Computed values

According to r²SCAN+D4, a (01-15) slab of rhombohedral Sb8Te3 (R-3m) has a surface energy of 0.4 J/m2.